Calculated properties

Q: What does r²SCAN give for ThReCo (Imma)?
A: The shear modulus is 39 GPa and the Young's modulus is 107 GPa.

Q: What does r²SCAN give for Mg₆B₁₁N₂ (R-3m)?
A: The shear modulus is 71 GPa and the Young's modulus is 180 GPa.